antimonselite (Sb₂Se₃), mobile holes (h⁺) / PBEsol on HSE06 bands with spin–orbit coupling / drift mobility along the a axis at room temperature: 2.6 cm²/Vs / carrier drift mobility in the b direction at room temperature: 17 cm²/Vs / μ_drift (∥ c, 300 K): 25 cm²/Vs
beta-Ge3N4 [P63/m], electrons / PBEsol on HSE06 bands / drift mobility along the a axis at room temperature: 460 cm²/Vs / μ_drift (∥ c, 300 K): 490 cm²/Vs
CdGeP₂ chalcopyrite, n-type conduction / PBEsol on HSE06 bands / drift mobility along the a axis at room temperature: 3200 cm²/Vs / μ_drift (∥ c, 300 K): 3800 cm²/Vs
cinnabar (HgS) [P3221], electrons / PBEsol on HSE06 bands with spin–orbit coupling / drift mobility along the a axis at room temperature: 38 cm²/Vs / μ_drift (∥ c, 300 K): 64 cm²/Vs
tetragonal BaO₂ [#139], n-type conduction / PBEsol on HSE06 bands / drift mobility at room temperature: 28 cm²/Vs / 300 K thermoelectric weighted mobility (μW): 14 cm²/Vs / diffusion constant at room temperature: 0.72 cm²/s / transport lifetime τtr at room temperature: 8.8 fs / percentage of resistivity due to acoustic-phonon scattering, rounded to the nearest 5 percent: 5 / conductivity effective mass at room temperature: 0.56 mₑ
ordered Ga₀.₅Al₀.₅N [#26], mobile holes (h⁺) / PBEsol on HSE06 bands with spin–orbit coupling / drift mobility along the a axis at room temperature: 41 cm²/Vs / carrier drift mobility in the b direction at room temperature: 27 cm²/Vs / μ_drift (∥ c, 300 K): 51 cm²/Vs
h-GaTe, mobile holes (h⁺) / PBEsol on HSE06 bands with spin–orbit coupling / drift mobility along the a axis at room temperature: 220 cm²/Vs / μ_drift (∥ c, 300 K): 730 cm²/Vs
2H-AlCuO₂ [#194], n-type conduction / PBEsol on HSE06 bands / drift mobility along the a axis at room temperature: 84 cm²/Vs / μ_drift (∥ c, 300 K): 210 cm²/Vs
rhombohedral Bi₂Se₃, n-type conduction / PBEsol on HSE06 bands with spin–orbit coupling (remark: The mobility isn't shown to be converged with the carriers' mesh of wavevectors) / drift mobility along the a axis at room temperature: 1100 cm²/Vs / μ_drift (∥ c, 300 K): 480 cm²/Vs
1T-Se₂Sn [#164], n-type conduction / PBEsol on HSE06 bands / drift mobility at room temperature: 92 cm²/Vs / 300 K thermoelectric weighted mobility (μW): 130 cm²/Vs / diffusion constant at room temperature: 2.4 cm²/s / transport lifetime τtr at room temperature: 18 fs / percentage of resistivity due to acoustic-phonon scattering, rounded to the nearest 5 percent: 10 / conductivity effective mass at room temperature: 0.35 mₑ
AlN, mobile holes (h⁺) / PBEsol on HSE06 bands with spin–orbit coupling / drift mobility along the a axis at room temperature: 28 cm²/Vs / μ_drift (∥ c, 300 K): 130 cm²/Vs